First-principles data

At the the RPA on formation and cohesion (on r²SCAN's orbitals) level, TeSe3O9 (Cc) shows a cohesive energy E_coh from ACFDT-RPA of 3.13 eV per atom and a formation energy E_f at the RPA level of -0.72 eV per atom.
At the r²SCANh level, orthorhombic ZrPbO4 (#18) shows a calculated energy gap of 2.7 eV.
According to r2SCAN meta-GGA, the (01-1) surface of low-temperature Al11Mn4 has an E_surf of 1.5 J m⁻².
According to r2SCAN meta-GGA, the (110) surface of monoclinic Ti2Si2O7 (#12) has an E_surf of 0.8 J m⁻².
According to r²SCAN+rVV10, orthorhombic PtNa2Te2 (#36) has a ΔE_f of -0.8 eV per atom.
According to r²SCAN+DMFT at 600 K with a fixed double counting, YCo2Si (Cmcm) has a DMFT magnetic-ion character of the band-edge states (lesser of the two edge values, 0 if there is no gap or a broad band defines it) of 0.00 %.
According to r2SCAN meta-GGA, SrAsF5 (Pbcm) has a volumetric mass density of 4.12 g/cc, a decomposition energy ΔE_d (compound minus competing phases) of 28 meV per atom and a cohesive energy E_c of 4.38 eV per atom.
At the r2SCAN meta-GGA level, alpha-B2O3 shows a net magnetization of 0.0 μ_B/atom.
According to PBEsol+DMFT at 600 K, monoclinic V3HfO9 (#9) has a DMFT magnetic-ion character of the band-edge states (lesser of the two edge values, 0 if there is no gap or a broad band defines it) of 37 %.
According to r²SCAN+rVV10, the (012) surface of As4S3 (Pnma) has an E_surf of 0.2 J m⁻².
At the r²SCAN+rVV10 level, chalcopyrite-ordered Ga2SbAs shows a volumetric mass density of 5.51 g/cc, a decomposition energy ΔE_d (compound minus competing phases) of 17 meV per atom and a cohesive energy E_c of 3.29 eV per atom.
At the r2SCAN meta-GGA level, rhombohedral Fe3MnSi4 (#146) shows a ΔE_f of -0.3 eV per atom.